First-principles data

r2SCAN+rVV10 run on EuGa2Br8 (C2/m), 151Eu Mössbauer spectrum finished: δ(Eu) relative to EuF3 = -14.0 mm/s, europium nuclear quadrupole coupling e²Qq = 9.76 mm/s, main component Vzz of the EFG tensor at Eu = 7.77 ×10²¹ V/m², EFG asymmetry (Eu) = 0.94
r²SCAN run on EuGe(PO4)2 (C2/m, #12), 151Eu Mössbauer effect finished: δ(Eu) relative to EuF3 = -15.7 mm/s, europium nuclear quadrupole coupling e²Qq = -21.48 mm/s, main component Vzz of the EFG tensor at Eu = -17.1 ×10²¹ V/m², EFG asymmetry (Eu) = 0.23
r²SCAN run on EuNi5P3 (Cmcm), 151Eu Mössbauer spectrum finished: δ(Eu) relative to EuF3 = -8.9 mm/s, europium nuclear quadrupole coupling e²Qq = 3.01 mm/s, main component Vzz of the EFG tensor at Eu = 2.40 ×10²¹ V/m², EFG asymmetry (Eu) = 0.03
r²SCAN run on KEuPd4 (F-43m, #216), 151Eu Mössbauer effect finished: δ(Eu) relative to EuF3 = -7.5 mm/s, europium nuclear quadrupole coupling e²Qq = 0.00 mm/s
r²SCAN run on CaEu2V2O8 (R-3m), 151Eu Mössbauer spectrum finished: δ(Eu) relative to EuF3 = -11.3 mm/s, europium nuclear quadrupole coupling e²Qq = -38.15 mm/s, main component Vzz of the EFG tensor at Eu = -30.4 ×10²¹ V/m², EFG asymmetry (Eu) = 0.00
r²SCAN run on EuCu3Fe4O12 (Im-3), 151Eu Mössbauer spectrum finished: δ(Eu) relative to EuF3 = -1.9 mm/s
r²SCAN run on LaEuGa3O7 (Cmm2, #35), 151Eu Mössbauer effect finished: δ(Eu) relative to EuF3 = -12.8 mm/s, europium nuclear quadrupole coupling e²Qq = -22.34 mm/s, main component Vzz of the EFG tensor at Eu = -17.8 ×10²¹ V/m², EFG asymmetry (Eu) = 0.24
r²SCAN run on EuTl2 (P63/mmc, #194), 151Eu Mössbauer effect finished: δ(Eu) relative to EuF3 = -11.3 mm/s, europium nuclear quadrupole coupling e²Qq = -0.18 mm/s
r²SCAN run on EuMoF6 (R-3, #148), 151Eu Mössbauer effect finished: δ(Eu) relative to EuF3 = -4.5 mm/s
r²SCAN run on Ca2EuV2O8 (R-3m), 151Eu Mössbauer spectrum finished: δ(Eu) relative to EuF3 = -11.8 mm/s, europium nuclear quadrupole coupling e²Qq = -34.71 mm/s, main component Vzz of the EFG tensor at Eu = -27.6 ×10²¹ V/m², EFG asymmetry (Eu) = 0.00
r²SCAN run on Eu2SnO4 (Pbam), 151Eu Mössbauer spectrum finished: δ(Eu) relative to EuF3 = -9.6 mm/s, europium nuclear quadrupole coupling e²Qq = -21.95 mm/s, main component Vzz of the EFG tensor at Eu = -17.5 ×10²¹ V/m², EFG asymmetry (Eu) = 0.04
r2SCAN+rVV10 run on Eu2PBr (R-3m), 151Eu Mössbauer spectrum finished: δ(Eu) relative to EuF3 = -10.0 mm/s, europium nuclear quadrupole coupling e²Qq = 7.17 mm/s, main component Vzz of the EFG tensor at Eu = 5.70 ×10²¹ V/m², EFG asymmetry (Eu) = 0.00
r²SCAN run on EuAl4S7 (Pmn21), 151Eu Mössbauer spectrum finished: δ(Eu) relative to EuF3 = -14.9 mm/s, europium nuclear quadrupole coupling e²Qq = -8.38 mm/s, main component Vzz of the EFG tensor at Eu = -6.67 ×10²¹ V/m², EFG asymmetry (Eu) = 0.03
r²SCAN run on Eu2Rh5B4 (Fmmm, #69), 151Eu Mössbauer effect finished: δ(Eu) relative to EuF3 = -6.0 mm/s, europium nuclear quadrupole coupling e²Qq = -21.38 mm/s, main component Vzz of the EFG tensor at Eu = -17.0 ×10²¹ V/m², EFG asymmetry (Eu) = 0.90
r2SCAN+rVV10 run on BaEuH2I2 (P4mm), 151Eu Mössbauer spectrum finished: δ(Eu) relative to EuF3 = -13.8 mm/s, europium nuclear quadrupole coupling e²Qq = 9.56 mm/s, main component Vzz of the EFG tensor at Eu = 7.60 ×10²¹ V/m², EFG asymmetry (Eu) = 0.00
r²SCAN run on EuAcPd4 (F-43m), 151Eu Mössbauer spectrum finished: δ(Eu) relative to EuF3 = -6.1 mm/s, europium nuclear quadrupole coupling e²Qq = 0.00 mm/s
r²SCAN run on CaEuAl3O7 (P21), 151Eu Mössbauer spectrum finished: δ(Eu) relative to EuF3 = 0.8 mm/s
r2SCAN+rVV10 run on C22H24Eu2O16 (P-1), 151Eu Mössbauer spectrum finished: δ(Eu) relative to EuF3 = 1.1 mm/s
r²SCAN run on Ruddlesden–Popper Na2Eu2Ti3O10, 151Eu Mössbauer effect finished: δ(Eu) relative to EuF3 = -2.4 mm/s
r²SCAN run on RaEuSi4N7 (P63mc, #186), 151Eu Mössbauer effect finished: δ(Eu) relative to EuF3 = 2.6 mm/s
r²SCAN run on EuScGe (I4/mmm, #139), 151Eu Mössbauer effect finished: δ(Eu) relative to EuF3 = -8.1 mm/s, europium nuclear quadrupole coupling e²Qq = -2.39 mm/s, main component Vzz of the EFG tensor at Eu = -1.90 ×10²¹ V/m², EFG asymmetry (Eu) = 0.00
r2SCAN+rVV10 run on EuPaAs2 (R-3m), 151Eu Mössbauer spectrum finished: δ(Eu) relative to EuF3 = -8.8 mm/s, europium nuclear quadrupole coupling e²Qq = -2.99 mm/s, main component Vzz of the EFG tensor at Eu = -2.38 ×10²¹ V/m², EFG asymmetry (Eu) = 0.00
r2SCAN+rVV10 run on PbEu2SnTe4 (P4/mmm, #123), 151Eu Mössbauer effect finished: δ(Eu) relative to EuF3 = -11.6 mm/s, europium nuclear quadrupole coupling e²Qq = 1.39 mm/s, main component Vzz of the EFG tensor at Eu = 1.11 ×10²¹ V/m², EFG asymmetry (Eu) = 0.03
r²SCAN run on KEuPO4 (Pnma, #62), 151Eu Mössbauer effect finished: δ(Eu) relative to EuF3 = -14.8 mm/s, europium nuclear quadrupole coupling e²Qq = -13.56 mm/s, main component Vzz of the EFG tensor at Eu = -10.8 ×10²¹ V/m², EFG asymmetry (Eu) = 0.87